When Ti4Pt (R-3m) is calculated with DFT (PBEsol), the ΔEf is -0.47 eV/atom.